Calculated properties

With r²SCAN, we obtain for a substitutional lanthanum impurity at the strontium site in orthorhombic strontium dioxide (Cmcm, no. 63) (1 in 12) a net spin moment of the cell of 1 μB and a largest spin moment on one atom of 0.493 μB. Calculations on a neutral In-on-Ti antisite (next to 4 In and 4 Ti) in Ti3In (Fm-3m) (32-atom cell) with GGA-PBEsol (remark: doubtful) yield a net spin moment of the cell of 13.7 μB. With rVV10, we obtain for a neutral copper interstitial in triclinic AgSe2O5 (P-1, no. 2) (32-atom cell) (remark: doubtful: a label or description may not fit the structure that was computed) a net spin moment of the cell of 1 μB and a largest spin moment on one atom of 0.503 μB. With r²SCAN, we obtain for Ga substituting for Al in WCrFeAl (F-43m) (1 in 8) (remark: doubtful) a net spin moment of the cell of 8.048 μB. Calculations on a substitutional lutetium impurity at the strontium site in monoclinic Sr2CoB2O6 (C2/m, no. 12) (1 in 6) with r²SCAN (remark: not the ground state) yield a net spin moment of the cell of 8 μB and a largest spin moment on one atom of 2.482 μB. Calculations on Zn substituting for Al in Mn2CoAl (F-43m) (12.5% Zn) with r2SCAN+rVV10 (remark: doubtful: the run may have ended in a false, metastable or unconverged electronic or spin state) yield a net spin moment of the cell of 63 μB and a largest spin moment on one atom of 3.626 μB. With LDA+U, we obtain for a neutral Ta-on-Te antisite (next to 3 Cu and 1 Ta) in Cu6TaVTe8 (P-4m2) (32-atom cell) a net spin moment of the cell of 1.002 μB and a largest spin moment on one atom of 0.456 μB. Calculations on neutral interstitial fluorine in tetragonal SrY2F8 (P4/mmm, no. 123) (33-atom cell) with r²SCAN (remark: doubtful) yield a net spin moment of the cell of 1 μB and a largest spin moment on one atom of 0.723 μB.